First-principles data

SnNi₂ in P6₃/mmc, hexagonal, (101̄0) slab, d_slab = 11.0 Å by HISS → work function Φ 4.83 eV
Ga₂IrCr in Fm3̄m, cubic, (110) slab, d_slab = 8.5 Å by r2SCAN → work function Φ 4.86 eV
IrB in P4/nmm, tetragonal, (100) slab, d_slab = 12.8 Å by HSE06 → work function Φ 5.03 eV
WRuNi2 in I-4m2, (100) surface, 7.4 Å film by LDA → work function Φ 4.61 eV
Ca4RhAg3 in R-3m, (10-10) surface, 4.4 Å film by r2SCAN → work function Φ 2.58 eV
In₂AuPd in P3̄m1, trigonal, (101̄0) slab, d_slab = 3.6 Å by PBEsol (remark: doubtful) → work function Φ 4.14 eV
OsKOCl₄ in C2/m, monoclinic, two-dimensional crystal, 1L by HSE06+D3(BJ) → work function Φ 7.22 eV
VPd2Cu, (110) film, about 8 Å thick, with Au for the outermost Cu by r2SCAN → work function Φ 4.87 eV
RhLa₂Se in R3̄m, rhombohedral, (112̄0) slab, d_slab = 8.2 Å by r²SCAN+SOC → work function Φ 2.93 eV
CuAg₄ in P4/mmm, tetragonal, (110) slab, d_slab = 6.1 Å by HSE06 → work function Φ 4.20 eV
Zr₅ScN₆ in C2/m, monoclinic, (010) slab, d_slab = 14.5 Å by v2-sregTM → work function Φ 2.83 eV
Y₂SrS₃ in P3̄m1, trigonal, (112̄0) slab, d_slab = 7.9 Å by PBEsol → work function Φ 2.49 eV
IrNi3B2, (100) film, about 11 Å thick ({111} on the underlying cubic axes) by LDA → work function Φ 5.14 eV
Fe6ZrGe4 in R-3m, (0001) surface, 19.7 Å film by PBEsol (remark: not the ground state) → work function Φ 4.99 eV
PdCo₄ in R3̄m, rhombohedral, (101̄1) slab, d_slab = 6.6 Å by r2SCAN → work function Φ 4.58 eV
Bi₂Pd₄Sr, (001)-oriented slab, around 11 Å in thickness, indices relative to the ordered structure's axes by LDA → work function Φ 3.95 eV
CsCl-type CaPd in Pm-3m, (110) surface, 7.4 Å film by r2SCAN → work function Φ 3.20 eV
AgAl in C2/m, (100) surface, 12.2 Å film by HSEsol → work function Φ 4.43 eV
Heusler Pd₂MgSb, (110) slab, d_slab = 9.1 Å by MGGAC → work function Φ 4.40 eV
BSi₂As in I4̄2d, tetragonal, (110) slab, d_slab = 5.4 Å by r2SCAN → work function Φ 4.64 eV
Hf2TaSSe5, sheet by PBEsol → work function Φ 5.00 eV
ZrMnS₃ in P2₁/m, monoclinic, (100) slab, d_slab = 13.9 Å by LDA → work function Φ 5.27 eV
Ti3TaC2N2 in R-3m, (11-20) surface, 6.1 Å film by r2SCAN → work function Φ 3.73 eV
MoW₄Ta₂ in Cm, monoclinic, (010) slab, d_slab = 11.2 Å by r²SCAN+SOC → work function Φ 4.76 eV
Ag₂BrCl₃ in Pm, monoclinic, two-dimensional crystal, 1L by HSE06+D3(BJ) (remark: doubtful) → work function Φ 7.30 eV
PtTa₅ in C2/m, monoclinic, (100) slab, d_slab = 19.3 Å by PBEsol → work function Φ 4.29 eV
Ta₂PtSe₆, Mo_Ta center in a sheet, substituted fraction x = 1/6 by r²SCAN+SOC (remark: doubtful) → work function Φ 5.05 eV
ScPtIn2 in I4/mmm, (100) surface, 11.2 Å film by TM → work function Φ 4.02 eV
ZnCo₂Ge in P4/mmm, tetragonal, (110) slab, d_slab = 10.0 Å by HISS → work function Φ 4.69 eV
RhRuZr₄ in P4/mmm, tetragonal, (101) slab, d_slab = 12.5 Å by r2SCAN → work function Φ 3.01 eV
Sn₄Cu₂Ag, (101̄1)-oriented slab, thickness: approx. 7 Å, indexing: ordered cell, substitution: Al for outermost Sn by HSE06 → work function Φ 4.14 eV
IrY₂Ge, (010)-oriented slab, thickness: approx. 8 Å, indexing: ordered cell, substitution: Ni for outermost Ir by LDA → work function Φ 3.26 eV